Computed values

According to rSCAN, SbNbAs2Cl2 [P-6m2] has a D(E) averaged from about 0.2 eV below to about 0.2 eV above E$_F$ of 0.516 states/eV per atom. At the PBE level, RuNbO$_4$ [Cmmm, no. 65] (at p = 5 GPa) shows a mean atomic volume of 11.2 A^3/atom. At the PBE level, In$_2$NP [P3m1, no. 156] shows an a-axis lattice constant of 3.879 Å, a length of lattice vector c of 6.443 Å, a density of 5.432 g/cm³, an average nearest-neighbour interatomic distance of 2.296 Å, a d$_{min}$(N–first shell) of 2.192 Å and a longest N–X distance (X = first-shell neighbor) of 2.316 Å. At the PBE level, Ga$_2$AlPAs$_2$ [Imm2, no. 44] shows a directional harmonic mean hole mass ⟨1/m$_h$*⟩⁻¹ of 0.156 m_0, a VRH shear modulus G of 43.27 GPa and a VRH-averaged elastic modulus E of 107.2 GPa. According to r2SCAN, ordered Ge$_{0.75}$Si$_{0.25}$ [P3m1, no. 156] has a theoretical min. direct gap of 0.341 eV. At the PBE0 level, barium titanium oxide [P4mm, no. 99] (keeping the PbTiO$_3$ lattice) shows a theoretical electronic band gap of 4.18 eV. When unstrained BaTiO3 (perovskite, P4mm) is measured, the band gap is 3.3 eV (approximate). According to PBE, ordered Hf$_{0.25}$Zr$_{0.75}$N [C2/m, no. 12] (uniaxial strain ε = -3% along [100]) has a D(E) averaged from about 0.2 eV below to about 0.2 eV above E$_F$ of 0.319 states/eV per atom, a strain-induced change in total energy of 11.18 meV per atom and an axial stress under uniaxial loading (tensile positive) of -9.809 GPa. At the LDA level, AgTaO3 [Pm-3m] (-3% biaxial strain in the (001) plane, other dimensions held) (remark: without LO-TO splitting) shows a highest phonon wavenumber at q = 0 (without LO–TO splitting) of 748 1/cm. At the PBE+U+D3(BJ)-ATM level, ZnSn$_3$O$_4$ [I4mm, no. 107] (uniaxial strain ε = -1% along [001]) shows a conduction-band effective mass of 0.34 m_0. At the SevenNet-0 (machine-learned potential) level, Cu$_2$InAlO$_4$ [P$\bar{3}$m1, no. 164] shows a lowest optical phonon frequency at Γ (imaginary shown as negative) of 41.46 1/cm. According to PBEsol, RbScTi2O6 [I-42m] has a mean atomic volume of 11.2 A^3/atom. At the PET-OMat-S (machine-learned potential) level, Al3Ga2Sb3As2 [R3m] shows a heat of formation of -0.22 eV/atom.